Calculated properties

YSc4In3N8 in P2/m, No. 10, neutral In vacancy (V_In) (site 2 of 2), 32-atom cell / DFT-LDA (remark: doubtful: the moment doesn't fit the electron count, so bands are partly filled on this k-mesh) / total spin moment per cell 0.861 μB / highest spin magnetic moment among all atomic sites 0.158 μB
Sr4Sb2O in I4mm, No. 107 / AM05 (remark: doubtful: it includes the strain energy of another functional's geometry) / formation energy from the elements -1.68 eV atom⁻¹
V3MoO6 in R3, No. 146, N replacing O (N_O) (site 2 of 2), 1 in 24 / DFT (PBEsol) (remark: doubtful: the cell isn't fully relaxed) / electronic density of states near the Fermi level (within about 0.4 eV) 0.500 states/eV per atom / degree of spin polarisation around EF 19.73 % / total spin moment per cell 11.65 μB / highest spin magnetic moment among all atomic sites 1.034 μB
Cu3AgGe2S6 in P1, No. 1 / PET-OMAD-S (machine-learned potential) / average volume per atom 18.8 Å³/atom
C11b Ti2Pd, Pt replacing Pd (Pt_Pd), 1 in 9 / HSE06 hybrid DFT / substitutional energy -0.91 eV
TiPd, (100) film, about 11 Å thick / DFT-LDA / work function φ 4.47 eV
monoclinic NiCo2Se4(001) in C2/m, No. 12, 10.5 Å film / r2SCAN meta-GGA / work function φ 5.27 eV
CdSiN2(010) in Pna2_1, No. 33, 10.0 Å film / DFT-LDA / surface energy per unit area 2.12 J m-2